DFT results

Formula	Symmetry	Method	Result
Mg2Nb3B4O3	P-3m1	DFT-PBE	shear modulus 120 GPa; Young's modulus 303 GPa
TiTaVB6	R3m	DFT-PBE	net magnetic moment 0.00 μB/atom